Computed values

SnSb2Te4 in Cmcm
functional: r2SCAN+rVV10
ΔE_f: -0.12 eV/atom
measured: SnSb2Te4 (R-3m): formation enthalpy -143.6 kJ/mol (298 K, EMF measurements)

Ga3Ir4Mn in Pmmm
functional: r2SCAN
remark: metallic, and in good metals electrons carry most of the heat
Pugh's ductility index (B/G): 2.48
longitudinal sound velocity: 4.88 km s⁻¹
speed of sound (transverse waves): 2.50 km s⁻¹
v_m: 2.80 km s⁻¹
Debye temp.: 347 K
κ_min: 0.95 W/m-K

YIr6Si4 in P-6m2, 193Ir Mössbauer spectrum
functional: r2SCAN
site-averaged isomer shift δ_IS (rel. to Ir metal): -0.51 mm/s

Ag2Ca8Cu in Cm
functional: r2SCAN
resistivity × MFP, worst axis: 30.6 ×10⁻¹⁶ Ω m²

GdAuAs2 in Pnma
functional: r2SCAN
ΔE_f: -0.82 eV/atom

Br5Hg2Rb in P21/m
functional: r2SCAN+rVV10
average QTAIM charge of Rb: 0.88 e
average QTAIM charge of Hg: 0.69 e
average QTAIM charge of Br: -0.45 e

RuY2Zn2 in C2/m
functional: r2SCAN
average QTAIM charge of Y: 1.54 e
average QTAIM charge of Ru: -1.62 e
average QTAIM charge of Zn: -0.73 e

LaFe2Al9 in P6/mmm
functional: r2SCAN
average Bader volume of La: 25.2 Å3
average Bader volume of Fe: 34.4 Å3
average Bader volume of Al: 12.6 Å3